crystal; space group; functional; remark; heat of formation [eV per atom]
Ru2Ir; P-6m2; DFT-LDA; doubtful: it includes the strain energy of another functional's geometry; 0.0